| crystal | case | method | maximum retarding force on the recoiling CH3 fragment [eV/Å] | CH3 rise at max. force [angstrom] | emission angle θ with respect to the surface normal as the CH3 comes clear [°] | lateral KE of the ejected CH3 as it comes clear [eV] | internal kinetic energy E_kin,int of CH3 on clearing the surface [eV] | substrate kinetic energy as CH3 escapes from the surface [eV] |
|---|---|---|---|---|---|---|---|---|
| α-cristobalite SiO2(101) with 4.9 OCH3 per nm² | recoil ejection of CH3 from the surface, kick along the outward normal to the group CH3 as a whole, which has 1 C-O bond to the surface and whose C lies 1.02 Å below the highest atom, 1.63 nm² cell at 0 K, one trajectory after a recoil of 6.186 eV | r²SCAN molecular dynamics | 4.14 | 0.600 | 63 | 0.56 | 0.07 | 0.60 |